Simulation summary

formula, case, functional, remark, result
isolated neutral Re–Ir atom pair, "lowest state identified, atoms colliding head-on, vs. initial relative kinetic energy", scalar-relativistic LDA, "not checked against measurements; lacks spin-orbit coupling, which matters here", distance of closest approach (at 1 eV) 1.684 Å; distance of closest approach (at 3 eV) 1.648 Å; distance of closest approach (at 10 eV) 1.556 Å; distance of closest approach (at 30 eV) 1.413 Å; distance of closest approach (at 100 eV) 1.205 Å
isolated neutral Sr–Tc atom pair, "lowest state identified, atoms colliding head-on, vs. initial relative kinetic energy", scalar-relativistic CCSD(T), not checked against measurements, distance of closest approach (at 10 eV) 1.638 Å; distance of closest approach (at 30 eV) 1.410 Å; distance of closest approach (at 100 eV) 1.144 Å; distance of closest approach (at 300 eV) 0.908 Å; distance of closest approach (at 1000 eV) 0.656 Å; distance of closest approach (at 3000 eV) 0.4675 Å
isolated neutral Hf–Tl atom pair, "lowest state identified, atoms colliding head-on, vs. initial relative kinetic energy", scalar-relativistic CCSD(T), not checked against measurements, distance of closest approach (at 300 eV) 1.018 Å